Relaxed structures from a DFT study of a neutral Mg atom on Ga's site in clean GaAs(001)-β2(2×4)

They can include metastable forms and reference structures, such as a clean host or a free molecule. Learned potentials proposed many of the starting structures, and made any amorphous part.

A slab (As88Ga75H24Mg, net moment 1 μB), relaxed in r2SCAN+rVV10 with the first 56 atoms held:
188
Lattice="15.9741 0 0 0 15.9741 0 0 0 27.5" pbc="T T F"
H 0.833 0 6
H 3.16 0 6
H 7.154 0 6
H 8.82 0 6
H 11.147 0 6
H 15.141 0 6
H 3.16 3.994 6
H 4.827 3.994 6
H 7.154 3.994 6
H 11.147 3.994 6
H 12.814 3.994 6
H 15.141 3.994 6
H 0.833 7.987 6
H 3.16 7.987 6
H 7.154 7.987 6
H 8.82 7.987 6
H 11.147 7.987 6
H 15.141 7.987 6
H 3.16 11.981 6
H 4.827 11.981 6
H 7.154 11.981 6
H 11.147 11.981 6
H 12.814 11.981 6
H 15.141 11.981 6
As 1.997 0 6.994
As 5.99 0 6.994
As 9.984 0 6.994
As 13.977 0 6.994
As 1.997 3.994 6.994
As 5.99 3.994 6.994
As 9.984 3.994 6.994
As 13.977 3.994 6.994
As 1.997 7.987 6.994
As 5.99 7.987 6.994
As 9.984 7.987 6.994
As 13.977 7.987 6.994
As 1.997 11.981 6.994
As 5.99 11.981 6.994
As 9.984 11.981 6.994
As 13.977 11.981 6.994
Ga 1.997 1.997 8.406
Ga 5.99 1.997 8.406
Ga 9.984 1.997 8.406
Ga 13.977 1.997 8.406
Ga 1.997 5.99 8.406
Ga 5.99 5.99 8.406
Ga 9.984 5.99 8.406
Ga 13.977 5.99 8.406
Ga 1.997 9.984 8.406
Ga 5.99 9.984 8.406
Ga 9.984 9.984 8.406
Ga 13.977 9.984 8.406
Ga 1.997 13.977 8.406
Ga 5.99 13.977 8.406
Ga 9.984 13.977 8.406
Ga 13.977 13.977 8.406
As 0.02 2.019 9.821
As 4.008 1.962 9.829
As 8.013 2.023 9.828
As 12 1.957 9.821
As 0.019 5.967 9.809
As 4.015 6.031 9.806
As 8.003 5.961 9.806
As 11.999 6.036 9.81
As 4.007 9.942 9.826
As 12.001 9.938 9.82
As 0.019 10.001 9.819
As 8.013 10.006 9.827
As 0.019 13.956 9.808
As 4.015 14.02 9.806
As 8.003 13.951 9.805
As 12 14.024 9.809
Ga 0.093 4.002 11.244
Ga 4.033 4.012 11.193
Ga 12.031 4.005 11.18
Ga 0.046 7.977 11.229
Ga 8.043 7.969 11.22
Ga 0.09 11.983 11.236
Ga 4.032 11.994 11.183
Ga 8.093 11.992 11.247
Ga 12.033 11.986 11.172
Ga 0.044 15.969 11.226
Ga 8.044 15.959 11.218
Ga 8.093 4.009 11.255
Ga 4.086 7.971 11.281
Ga 12.083 7.979 11.289
Ga 4.086 15.962 11.279
Ga 12.085 15.971 11.285
As 2.07 4.029 12.646
As 6.049 3.996 12.593
As 10.085 4.028 12.645
As 14.035 4.017 12.589
As 2.068 12.007 12.634
As 6.048 11.981 12.58
As 10.086 12.007 12.634
As 14.034 12.002 12.581
As 2.053 15.941 12.649
As 10.047 15.94 12.649
As 6.078 0.001 12.675
As 2.056 7.948 12.655
As 10.044 7.948 12.656
As 6.078 7.978 12.678
As 14.065 7.967 12.701
As 14.065 15.966 12.7
Ga 2.09 2.009 13.994
Ga 6.059 2.031 14.048
Ga 10.027 2.009 13.994
Ga 14.046 2.055 14.033
Ga 2.096 9.993 13.995
Ga 6.059 10.017 14.034
Ga 10.021 9.993 13.995
Ga 14.046 10.034 14.018
Ga 6.059 13.941 14.033
Ga 14.047 5.94 14.106
Ga 6.059 5.953 14.057
Ga 14.046 13.933 14.087
Ga 1.996 13.955 14.123
Ga 10.122 13.954 14.123
Ga 2.008 5.973 14.151
Ga 10.11 5.972 14.15
As 4.056 2.046 15.434
As 12.003 2.045 15.375
As 0.115 2.059 15.375
As 8.062 2.056 15.435
As 0.112 10.036 15.362
As 4.069 10.026 15.433
As 8.049 10.036 15.432
As 12.007 10.023 15.362
As 4.056 13.916 15.438
As 8.063 13.906 15.439
As 4.066 5.931 15.476
As 8.053 5.922 15.476
As 0.001 5.957 15.613
As 12.118 5.962 15.612
As 15.972 13.949 15.594
As 12.121 13.954 15.594
Ga 4.045 15.968 16.731
Ga 8.074 15.968 16.721
Ga 12.289 0.125 16.829
Ga 15.805 0.128 16.82
Ga 4.096 7.995 16.778
Ga 8.028 7.995 16.765
Ga 12.286 8.113 16.835
Ga 15.813 8.117 16.827
Ga 12.193 3.875 16.997
Ga 15.902 3.878 17.007
Ga 4.132 3.97 16.986
Ga 7.987 3.97 16.993
Ga 12.209 11.864 16.96
Ga 15.885 11.867 16.969
Ga 4.121 11.971 16.951
Ga 7.999 11.97 16.96
As 6.062 15.904 18.05
As 1.961 0.029 18.084
As 10.154 0.029 18.082
As 1.975 8.013 18.074
As 10.144 8.014 18.07
As 6.066 7.92 18.154
As 14.05 0.706 18.432
As 2.085 4.01 18.422
As 10.039 4.009 18.423
As 14.051 8.705 18.431
As 2.069 11.988 18.366
As 10.056 11.988 18.369
As 14.044 3.231 18.5
As 6.057 3.927 18.518
As 14.045 11.231 18.483
As 6.058 11.936 18.508
Ga 2.637 9.87 19.45
Ga 9.482 9.87 19.447
Ga 2.651 14.126 19.422
Ga 9.469 14.126 19.424
Ga 2.675 1.869 19.472
Ga 9.444 1.868 19.472
Ga 2.62 6.177 19.509
Ga 9.501 6.177 19.502
Ga 6.06 1.727 19.665
Ga 6.06 14.141 19.714
Ga 6.05 9.738 19.779
Mg 6.043 6.102 20.046
As 4.146 1.217 21.228
As 7.974 1.218 21.23
As 4.112 14.688 21.216
As 8.007 14.688 21.218
As 4.056 9.3 21.268
As 8.056 9.298 21.261
As 3.879 6.837 21.39
As 8.222 6.842 21.373

A slab (As88Ga75H24Mg, net moment 1 μB), relaxed in r2SCAN+rVV10 with the first 56 atoms held:
188
Lattice="15.9741 0 0 0 15.9741 0 0 0 27.5" pbc="T T F"
H 0.833 0 6
H 3.16 0 6
H 7.154 0 6
H 8.82 0 6
H 11.147 0 6
H 15.141 0 6
H 3.16 3.994 6
H 4.827 3.994 6
H 7.154 3.994 6
H 11.147 3.994 6
H 12.814 3.994 6
H 15.141 3.994 6
H 0.833 7.987 6
H 3.16 7.987 6
H 7.154 7.987 6
H 8.82 7.987 6
H 11.147 7.987 6
H 15.141 7.987 6
H 3.16 11.981 6
H 4.827 11.981 6
H 7.154 11.981 6
H 11.147 11.981 6
H 12.814 11.981 6
H 15.141 11.981 6
As 1.997 0 6.994
As 5.99 0 6.994
As 9.984 0 6.994
As 13.977 0 6.994
As 1.997 3.994 6.994
As 5.99 3.994 6.994
As 9.984 3.994 6.994
As 13.977 3.994 6.994
As 1.997 7.987 6.994
As 5.99 7.987 6.994
As 9.984 7.987 6.994
As 13.977 7.987 6.994
As 1.997 11.981 6.994
As 5.99 11.981 6.994
As 9.984 11.981 6.994
As 13.977 11.981 6.994
Ga 1.997 1.997 8.406
Ga 5.99 1.997 8.406
Ga 9.984 1.997 8.406
Ga 13.977 1.997 8.406
Ga 1.997 5.99 8.406
Ga 5.99 5.99 8.406
Ga 9.984 5.99 8.406
Ga 13.977 5.99 8.406
Ga 1.997 9.984 8.406
Ga 5.99 9.984 8.406
Ga 9.984 9.984 8.406
Ga 13.977 9.984 8.406
Ga 1.997 13.977 8.406
Ga 5.99 13.977 8.406
Ga 9.984 13.977 8.406
Ga 13.977 13.977 8.406
As 0.019 2.015 9.82
As 4.007 1.958 9.827
As 8.013 2.02 9.826
As 12.001 1.954 9.821
As 0.019 5.97 9.809
As 4.014 6.034 9.806
As 8.003 5.964 9.806
As 11.999 6.039 9.809
As 4.007 9.946 9.827
As 12 9.941 9.821
As 0.019 10.005 9.82
As 8.013 10.01 9.827
As 8.003 13.948 9.806
As 0.02 13.952 9.809
As 4.015 14.016 9.808
As 11.999 14.021 9.81
Ga 0.09 4.002 11.237
Ga 4.031 4.012 11.184
Ga 8.093 4.009 11.248
Ga 12.034 4.004 11.173
Ga 0.045 7.982 11.229
Ga 8.043 7.974 11.219
Ga 0.093 11.982 11.243
Ga 4.033 11.993 11.192
Ga 12.031 11.985 11.179
Ga 0.044 15.963 11.226
Ga 8.044 15.956 11.218
Ga 4.086 7.976 11.281
Ga 12.083 7.984 11.29
Ga 8.092 11.991 11.255
Ga 4.085 15.959 11.279
Ga 12.085 15.966 11.285
As 2.068 4.033 12.636
As 6.048 3.992 12.58
As 10.086 4.032 12.635
As 14.034 4.01 12.583
As 2.07 12.01 12.645
As 6.048 11.978 12.592
As 10.085 12.01 12.644
As 14.035 11.995 12.587
As 2.053 15.941 12.649
As 10.047 15.941 12.649
As 2.056 7.96 12.655
As 6.078 7.988 12.677
As 10.044 7.959 12.655
As 14.065 7.97 12.701
As 14.065 15.945 12.7
As 6.078 15.966 12.675
Ga 2.089 2.016 13.984
Ga 6.058 2.027 14.034
Ga 10.028 2.016 13.984
Ga 14.045 2.038 14.015
Ga 6.059 5.953 14.034
Ga 2.101 9.998 14.011
Ga 10.016 9.998 14.011
Ga 14.046 10.032 14.032
Ga 6.059 13.938 14.047
Ga 14.047 5.937 14.093
Ga 2.003 5.979 14.136
Ga 10.116 5.977 14.135
Ga 6.058 10.017 14.056
Ga 14.046 13.915 14.104
Ga 1.998 13.961 14.133
Ga 10.12 13.96 14.134
As 0.11 2.039 15.359
As 12.007 2.024 15.359
As 4.058 2.051 15.422
As 8.059 2.061 15.423
As 4.068 5.943 15.449
As 8.052 5.932 15.448
As 0.114 10.033 15.376
As 12.004 10.019 15.375
As 4.068 10.038 15.458
As 8.05 10.046 15.458
As 4.053 13.922 15.451
As 8.065 13.912 15.451
As -0.001 5.953 15.6
As 12.121 5.957 15.598
As 0.002 13.931 15.61
As 12.117 13.935 15.61
Ga 4.044 0.008 16.731
Ga 8.074 0.007 16.722
Ga 12.288 0.112 16.829
Ga 15.806 0.117 16.819
Ga 4.098 7.984 16.777
Ga 8.027 7.981 16.764
Ga 12.288 8.101 16.837
Ga 15.813 8.106 16.83
Ga 4.12 3.99 16.95
Ga 12.209 3.861 16.959
Ga 15.887 3.865 16.969
Ga 7.998 3.99 16.959
Ga 12.193 11.846 16.998
Ga 15.902 11.85 17.007
Ga 4.132 11.991 16.986
Ga 7.985 11.989 16.994
As 6.061 0.071 18.05
As 1.96 -0.001 18.085
As 1.977 7.991 18.073
As 10.144 7.989 18.069
As 10.154 15.971 18.083
As 6.067 8.063 18.154
As 14.05 0.706 18.426
As 2.069 3.959 18.367
As 10.055 3.957 18.368
As 14.052 8.686 18.437
As 2.086 11.935 18.421
As 10.036 11.936 18.423
As 14.044 3.231 18.482
As 6.057 4.014 18.507
As 14.044 11.211 18.503
As 6.057 12.019 18.52
Ga 2.616 6.102 19.419
Ga 9.504 6.1 19.414
Ga 2.654 14.1 19.441
Ga 9.462 14.099 19.443
Ga 2.669 1.844 19.453
Ga 9.449 1.843 19.454
Ga 2.641 9.792 19.54
Ga 9.477 9.79 19.531
Ga 6.058 14.229 19.645
Ga 6.059 1.816 19.733
Ga 6.042 6.221 19.756
Mg 6.031 9.853 20.07
As 4.119 1.253 21.242
As 7.999 1.254 21.243
As 4.047 6.645 21.241
As 8.059 6.647 21.225
As 4.136 14.724 21.203
As 7.98 14.725 21.204
As 3.877 9.106 21.423
As 8.211 9.098 21.399

A slab (As88Ga75H24Mg, net moment 1 μB), relaxed in r2SCAN+rVV10 with the first 56 atoms held:
188
Lattice="15.9741 0 0 0 15.9741 0 0 0 27.5" pbc="T T F"
H 0.833 0 6
H 3.16 0 6
H 7.154 0 6
H 8.82 0 6
H 11.147 0 6
H 15.141 0 6
H 3.16 3.994 6
H 4.827 3.994 6
H 7.154 3.994 6
H 11.147 3.994 6
H 12.814 3.994 6
H 15.141 3.994 6
H 0.833 7.987 6
H 3.16 7.987 6
H 7.154 7.987 6
H 8.82 7.987 6
H 11.147 7.987 6
H 15.141 7.987 6
H 3.16 11.981 6
H 4.827 11.981 6
H 7.154 11.981 6
H 11.147 11.981 6
H 12.814 11.981 6
H 15.141 11.981 6
As 1.997 0 6.994
As 5.99 0 6.994
As 9.984 0 6.994
As 13.977 0 6.994
As 1.997 3.994 6.994
As 5.99 3.994 6.994
As 9.984 3.994 6.994
As 13.977 3.994 6.994
As 1.997 7.987 6.994
As 5.99 7.987 6.994
As 9.984 7.987 6.994
As 13.977 7.987 6.994
As 1.997 11.981 6.994
As 5.99 11.981 6.994
As 9.984 11.981 6.994
As 13.977 11.981 6.994
Ga 1.997 1.997 8.406
Ga 5.99 1.997 8.406
Ga 9.984 1.997 8.406
Ga 13.977 1.997 8.406
Ga 1.997 5.99 8.406
Ga 5.99 5.99 8.406
Ga 9.984 5.99 8.406
Ga 13.977 5.99 8.406
Ga 1.997 9.984 8.406
Ga 5.99 9.984 8.406
Ga 9.984 9.984 8.406
Ga 13.977 9.984 8.406
Ga 1.997 13.977 8.406
Ga 5.99 13.977 8.406
Ga 9.984 13.977 8.406
Ga 13.977 13.977 8.406
As 0.02 2.025 9.822
As 4.009 1.961 9.83
As 8.013 2.027 9.83
As 12 1.955 9.823
As 0.02 5.964 9.811
As 4.016 6.033 9.81
As 8.004 5.959 9.81
As 11.998 6.035 9.812
As 4.008 9.941 9.83
As 12 9.937 9.823
As 0.02 10.003 9.821
As 8.013 10.008 9.83
As 8.003 13.947 9.807
As 0.022 13.951 9.808
As 4.016 14.02 9.809
As 11.998 14.023 9.811
Ga 0.099 4.002 11.245
Ga 4.043 4.012 11.192
Ga 12.034 4.002 11.179
Ga 0.047 7.975 11.224
Ga 8.051 7.969 11.218
Ga 0.102 11.984 11.233
Ga 4.037 11.994 11.183
Ga 8.1 11.993 11.249
Ga 12.033 11.986 11.171
Ga 0.053 15.968 11.213
Ga 8.047 15.96 11.212
Ga 8.105 4.009 11.258
Ga 4.096 7.971 11.285
Ga 12.086 7.979 11.29
Ga 4.094 15.963 11.278
Ga 12.086 15.969 11.284
As 2.077 4.031 12.645
As 6.06 3.999 12.6
As 14.037 4.016 12.591
As 2.074 12.016 12.639
As 6.053 11.976 12.587
As 10.088 12.009 12.642
As 14.041 11.996 12.573
As 2.061 15.951 12.649
As 6.085 0.002 12.679
As 10.092 4.029 12.655
As 10.048 7.948 12.663
As 2.059 7.953 12.654
As 6.089 7.978 12.688
As 14.068 7.96 12.702
As 10.045 15.942 12.652
As 14.076 15.95 12.685
Ga 2.105 2.019 13.997
Ga 6.075 2.033 14.049
Ga 10.028 2.009 14
Ga 14.059 2.035 14.005
Ga 2.091 10.001 13.988
Ga 6.069 10.014 14.044
Ga 10.024 9.996 13.998
Ga 14.047 10.031 14.007
Ga 6.062 13.94 14.029
Ga 14.032 5.937 14.111
Ga 2.004 5.974 14.137
Ga 6.085 5.953 14.065
Ga 14.055 13.921 14.077
Ga 2 13.968 14.121
Ga 10.124 13.958 14.126
Ga 10.133 5.972 14.156
As 12.027 2.003 15.347
As 0.12 2.045 15.364
As 4.076 2.063 15.448
As 0.109 10.039 15.361
As 4.063 10.043 15.431
As 12.013 10.018 15.355
As 4.059 13.942 15.44
As 8.057 13.909 15.445
As 8.063 2.066 15.458
As 4.07 5.941 15.461
As 8.08 5.925 15.498
As 8.058 10.024 15.457
As 0 5.954 15.605
As 12.12 5.954 15.642
As 0.002 13.946 15.596
As 12.133 13.937 15.587
Ga 4.055 0.013 16.746
Ga 4.049 7.999 16.74
Ga 8.076 15.968 16.729
Ga 12.313 0.099 16.819
Ga 15.805 0.123 16.817
Ga 8.116 7.983 16.796
Ga 15.784 8.114 16.807
Ga 12.247 8.132 16.855
Ga 4.096 11.996 16.937
Ga 12.197 3.812 16.969
Ga 15.887 3.867 16.976
Ga 4.139 4.003 16.98
Ga 8.071 3.987 17.024
Ga 12.219 11.852 16.956
Ga 15.876 11.866 16.971
Ga 8.008 11.971 16.962
As 1.964 0.029 18.091
As 6.068 0.024 18.078
As 1.946 8.018 18.069
As 6.057 8.031 18.092
As 10.172 15.896 18.064
As 10.168 7.999 18.164
As 14.058 0.696 18.436
As 10.117 3.844 18.41
As 2.079 3.985 18.392
As 14.046 8.701 18.43
As 2.061 11.992 18.382
As 10.057 11.973 18.39
As 14.054 3.222 18.485
As 14.043 11.225 18.493
As 6.035 12.01 18.482
As 6.087 4.015 18.55
Ga 9.493 1.75 19.423
Ga 2.594 6.146 19.431
Ga 2.654 14.133 19.44
Ga 9.45 14.08 19.442
Ga 2.681 1.864 19.475
Ga 2.624 9.865 19.452
Ga 9.468 9.872 19.456
Mg 9.829 6.004 19.695
Ga 5.966 9.835 19.728
Ga 6.05 14.205 19.722
Ga 6.076 1.787 19.76
Ga 5.937 6.249 19.759
As 7.912 6.995 21.091
As 8.039 1.216 21.233
As 7.92 9.421 21.237
As 4.109 14.713 21.239
As 8 14.686 21.234
As 4.127 1.246 21.264
As 4.006 6.757 21.255
As 4.045 9.263 21.26

A slab (As88Ga75H24Mg, net moment 1 μB), relaxed in r2SCAN+rVV10 with the first 56 atoms held:
188
Lattice="15.9741 0 0 0 15.9741 0 0 0 27.5" pbc="T T F"
H 0.833 0 6
H 3.16 0 6
H 7.154 0 6
H 8.82 0 6
H 11.147 0 6
H 15.141 0 6
H 3.16 3.994 6
H 4.827 3.994 6
H 7.154 3.994 6
H 11.147 3.994 6
H 12.814 3.994 6
H 15.141 3.994 6
H 0.833 7.987 6
H 3.16 7.987 6
H 7.154 7.987 6
H 8.82 7.987 6
H 11.147 7.987 6
H 15.141 7.987 6
H 3.16 11.981 6
H 4.827 11.981 6
H 7.154 11.981 6
H 11.147 11.981 6
H 12.814 11.981 6
H 15.141 11.981 6
As 1.997 0 6.994
As 5.99 0 6.994
As 9.984 0 6.994
As 13.977 0 6.994
As 1.997 3.994 6.994
As 5.99 3.994 6.994
As 9.984 3.994 6.994
As 13.977 3.994 6.994
As 1.997 7.987 6.994
As 5.99 7.987 6.994
As 9.984 7.987 6.994
As 13.977 7.987 6.994
As 1.997 11.981 6.994
As 5.99 11.981 6.994
As 9.984 11.981 6.994
As 13.977 11.981 6.994
Ga 1.997 1.997 8.406
Ga 5.99 1.997 8.406
Ga 9.984 1.997 8.406
Ga 13.977 1.997 8.406
Ga 1.997 5.99 8.406
Ga 5.99 5.99 8.406
Ga 9.984 5.99 8.406
Ga 13.977 5.99 8.406
Ga 1.997 9.984 8.406
Ga 5.99 9.984 8.406
Ga 9.984 9.984 8.406
Ga 13.977 9.984 8.406
Ga 1.997 13.977 8.406
Ga 5.99 13.977 8.406
Ga 9.984 13.977 8.406
Ga 13.977 13.977 8.406
As 0.022 2.02 9.819
As 4.008 1.956 9.83
As 8.012 2.024 9.829
As 11.999 1.953 9.822
As 0.021 5.968 9.811
As 4.016 6.036 9.81
As 8.004 5.962 9.809
As 11.999 6.039 9.811
As 4.008 9.944 9.83
As 12 9.941 9.823
As 0.02 10.008 9.821
As 8.013 10.011 9.83
As 0.02 13.946 9.811
As 8.004 13.943 9.809
As 4.016 14.015 9.81
As 11.998 14.021 9.812
Ga 0.102 4.001 11.233
Ga 4.037 4.011 11.184
Ga 8.1 4.008 11.249
Ga 12.034 4.003 11.171
Ga 0.046 7.983 11.224
Ga 8.05 7.973 11.218
Ga 0.098 11.982 11.244
Ga 4.042 11.991 11.192
Ga 12.034 11.987 11.178
Ga 0.054 15.964 11.213
Ga 8.047 15.957 11.212
Ga 4.096 7.976 11.285
Ga 12.086 7.983 11.289
Ga 8.104 11.992 11.257
Ga 4.094 15.956 11.279
Ga 12.087 15.967 11.284
As 2.074 4.023 12.64
As 6.053 3.997 12.587
As 10.089 4.03 12.642
As 14.042 4.016 12.574
As 2.076 12.008 12.646
As 6.059 11.974 12.599
As 14.037 11.996 12.59
As 2.059 7.955 12.654
As 6.089 7.989 12.688
As 10.048 7.958 12.661
As 14.068 7.976 12.703
As 10.091 12.01 12.652
As 2.06 15.93 12.651
As 10.046 15.94 12.652
As 6.086 15.963 12.68
As 14.077 15.961 12.685
Ga 2.093 2.003 13.983
Ga 6.061 2.029 14.029
Ga 10.03 2.012 13.986
Ga 14.056 2.049 14.005
Ga 6.071 5.955 14.044
Ga 2.096 9.996 14
Ga 10.038 9.998 14.013
Ga 14.032 10.034 14.038
Ga 6.076 13.935 14.05
Ga 14.047 5.939 14.083
Ga 1.998 5.971 14.126
Ga 10.121 5.974 14.136
Ga 6.082 10.016 14.065
Ga 14.061 13.937 14.077
Ga 2.011 13.951 14.138
Ga 10.122 13.961 14.136
As 12.019 2.043 15.349
As 0.116 2.04 15.363
As 4.062 2.026 15.425
As 8.055 2.059 15.427
As 4.061 5.925 15.446
As 0.111 10.033 15.372
As 4.071 10.027 15.447
As 12.003 10.026 15.405
As 8.063 5.945 15.472
As 8.077 10.044 15.479
As 4.074 13.904 15.464
As 8.068 13.9 15.473
As 12.127 5.962 15.595
As 15.971 5.951 15.598
As 0.005 13.941 15.602
As 12.141 13.972 15.579
Ga 8.074 0.006 16.726
Ga 4.046 7.976 16.741
Ga 4.054 15.962 16.746
Ga 12.31 0.136 16.81
Ga 15.805 0.119 16.82
Ga 8.113 7.995 16.793
Ga 15.781 8.105 16.814
Ga 4.098 3.965 16.936
Ga 12.249 8.087 16.858
Ga 12.22 3.871 16.956
Ga 15.88 3.866 16.97
Ga 8.01 3.989 16.959
Ga 12.203 11.911 16.971
Ga 15.887 11.86 16.981
Ga 4.139 11.958 16.981
Ga 8.075 11.972 17.026
As 10.169 0.102 18.059
As 6.056 7.945 18.087
As 1.945 7.984 18.074
As 1.964 15.972 18.093
As 6.068 15.953 18.077
As 10.163 8.008 18.165
As 14.054 0.71 18.431
As 2.066 3.955 18.383
As 10.059 3.972 18.387
As 14.04 8.7 18.433
As 2.08 11.962 18.396
As 10.123 12.098 18.413
As 14.045 3.235 18.489
As 6.039 3.941 18.48
As 14.042 11.229 18.486
As 6.089 11.937 18.548
Ga 2.611 6.106 19.423
Ga 9.49 6.099 19.421
Ga 2.668 14.106 19.447
Ga 9.517 14.215 19.39
Ga 2.675 1.837 19.469
Ga 9.436 1.887 19.469
Ga 2.619 9.823 19.465
Ga 6.053 1.754 19.738
Ga 5.972 6.124 19.706
Ga 6.08 14.171 19.742
Ga 5.947 9.709 19.768
Mg 9.864 9.968 19.753
As 7.923 8.952 21.097
As 7.934 6.527 21.207
As 4.047 6.678 21.236
As 4.123 14.697 21.241
As 8.053 14.724 21.205
As 4.121 1.23 21.262
As 7.998 1.253 21.256
As 4.027 9.185 21.279

A slab (As88Ga75H24Mg, net moment 1 μB), relaxed in r2SCAN+rVV10 with the first 56 atoms held:
188
Lattice="15.9741 0 0 0 15.9741 0 0 0 27.5" pbc="T T F"
H 0.833 0 6
H 3.16 0 6
H 7.154 0 6
H 8.82 0 6
H 11.147 0 6
H 15.141 0 6
H 3.16 3.994 6
H 4.827 3.994 6
H 7.154 3.994 6
H 11.147 3.994 6
H 12.814 3.994 6
H 15.141 3.994 6
H 0.833 7.987 6
H 3.16 7.987 6
H 7.154 7.987 6
H 8.82 7.987 6
H 11.147 7.987 6
H 15.141 7.987 6
H 3.16 11.981 6
H 4.827 11.981 6
H 7.154 11.981 6
H 11.147 11.981 6
H 12.814 11.981 6
H 15.141 11.981 6
As 1.997 0 6.994
As 5.99 0 6.994
As 9.984 0 6.994
As 13.977 0 6.994
As 1.997 3.994 6.994
As 5.99 3.994 6.994
As 9.984 3.994 6.994
As 13.977 3.994 6.994
As 1.997 7.987 6.994
As 5.99 7.987 6.994
As 9.984 7.987 6.994
As 13.977 7.987 6.994
As 1.997 11.981 6.994
As 5.99 11.981 6.994
As 9.984 11.981 6.994
As 13.977 11.981 6.994
Ga 1.997 1.997 8.406
Ga 5.99 1.997 8.406
Ga 9.984 1.997 8.406
Ga 13.977 1.997 8.406
Ga 1.997 5.99 8.406
Ga 5.99 5.99 8.406
Ga 9.984 5.99 8.406
Ga 13.977 5.99 8.406
Ga 1.997 9.984 8.406
Ga 5.99 9.984 8.406
Ga 9.984 9.984 8.406
Ga 13.977 9.984 8.406
Ga 1.997 13.977 8.406
Ga 5.99 13.977 8.406
Ga 9.984 13.977 8.406
Ga 13.977 13.977 8.406
As 0.018 2.016 9.82
As 4.006 1.96 9.823
As 8.012 2.019 9.825
As 12.002 1.954 9.816
As 0.018 5.972 9.809
As 4.015 6.031 9.806
As 8.003 5.969 9.807
As 11.999 6.036 9.81
As 4.007 9.944 9.826
As 12 9.94 9.82
As 0.018 10.001 9.819
As 8.013 10.003 9.827
As 0.018 13.957 9.81
As 4.014 14.017 9.802
As 8.003 13.953 9.805
As 12.001 14.025 9.805
Ga 0.08 4.001 11.24
Ga 4.029 4.008 11.187
Ga 12.03 3.998 11.171
Ga 0.038 7.981 11.236
Ga 8.042 7.971 11.235
Ga 0.081 11.984 11.24
Ga 4.032 11.997 11.184
Ga 12.033 11.991 11.17
Ga 0.036 15.968 11.232
Ga 8.038 15.958 11.222
Ga 8.083 4.008 11.25
Ga 4.089 7.973 11.288
Ga 12.064 7.982 11.297
Ga 8.084 11.991 11.251
Ga 4.077 15.961 11.275
Ga 12.074 15.969 11.287
As 2.062 4.029 12.631
As 6.038 3.994 12.582
As 10.087 4.019 12.623
As 14.026 4.016 12.589
As 2.065 12.016 12.627
As 6.039 11.977 12.582
As 10.09 12.02 12.622
As 14.026 11.995 12.589
As 2.048 15.944 12.649
As 2.052 7.955 12.651
As 6.077 7.982 12.69
As 10.037 7.956 12.673
As 14.053 7.969 12.702
As 10.039 15.942 12.653
As 6.068 15.969 12.672
As 14.054 15.957 12.701
Ga 2.082 2.017 13.991
Ga 6.051 2.03 14.038
Ga 10.01 2.015 13.995
Ga 14.029 2.049 14.029
Ga 2.096 10.005 13.989
Ga 9.996 10.024 14.005
Ga 14.024 10.03 14.038
Ga 6.053 13.936 14.038
Ga 6.08 5.942 14.06
Ga 10.084 5.947 14.145
Ga 14.027 5.942 14.108
Ga 1.998 5.972 14.136
Ga 6.078 10.024 14.06
Ga 14.031 13.923 14.098
Ga 1.992 13.96 14.126
Ga 10.106 13.955 14.133
As 4.051 2.049 15.43
As 8.043 2.04 15.437
As 11.989 2.04 15.374
As 0.101 2.053 15.364
As 4.057 5.94 15.448
As 0.113 10.046 15.352
As 4.06 10.023 15.431
As 11.985 10.008 15.386
As 8.056 10.073 15.436
As 4.05 13.917 15.445
As 8.055 5.889 15.459
As 8.048 13.922 15.453
As 12.101 5.965 15.614
As 15.968 5.96 15.598
As 12.105 13.938 15.607
As 15.967 13.946 15.594
Ga 4.038 0 16.734
Ga 8.058 15.972 16.731
Ga 12.27 0.116 16.829
Ga 15.795 0.126 16.815
Ga 4.045 7.986 16.773
Ga 15.825 8.124 16.809
Mg 8.247 7.988 16.872
Ga 12.327 8.102 16.87
Ga 12.178 3.876 16.993
Ga 15.88 3.878 16.986
Ga 4.106 3.994 16.957
Ga 7.988 3.978 16.956
Ga 12.185 11.845 16.993
Ga 15.886 11.866 16.977
Ga 4.109 11.964 16.954
Ga 7.992 11.974 16.953
As 1.95 0.011 18.08
As 10.139 0.006 18.09
As 1.951 7.995 18.085
As 6.027 7.984 18.08
As 6.046 15.972 18.069
As 14.038 0.706 18.423
As 2.061 3.982 18.389
As 10.021 3.981 18.408
As 10.389 7.984 18.365
As 14.107 8.713 18.431
As 10.026 11.949 18.407
As 2.065 11.959 18.385
As 14.033 3.232 18.489
As 6.037 3.994 18.509
As 14.052 11.235 18.491
As 6.04 11.95 18.506
Ga 2.636 14.109 19.43
Ga 9.446 14.101 19.433
Ga 2.654 1.854 19.461
Ga 9.426 1.852 19.463
Ga 2.61 6.132 19.462
Ga 9.46 6.123 19.509
Ga 2.627 9.83 19.487
Ga 9.453 9.824 19.537
Ga 6.034 1.782 19.727
Ga 5.965 6.23 19.738
Ga 6.034 14.169 19.708
Ga 5.963 9.723 19.753
As 4.098 1.234 21.248
As 7.972 1.231 21.243
As 7.92 6.713 21.245
As 4.09 14.702 21.222
As 7.98 14.698 21.218
As 4.017 6.719 21.289
As 4.023 9.221 21.311
As 7.913 9.222 21.262
